Calculated properties

La2Pt3PdSn2 (P3m1) by rMS-RPBEl → D(E) averaged from about 0.2 eV below to about 0.2 eV above E_F 0.540 states/eV per atom
TlCl2Br (Cm), two-dimensional crystal, layer count 2 by HSE06+D3 → energy of cleavage 0.13 J/m²